Computed values

PBEsol run on In3Pd2 (P-3m1), niobium at the palladium position, 16.7% Nb finished: D(E) averaged from about 0.4 eV below to about 0.4 eV above E_F = 0.456 states/eV per atom
r2SCAN run on WTe2, selenium at the tellurium position in a sheet, 12.5% Se (remark: doubtful) finished: electron affinity χ = 3.81 eV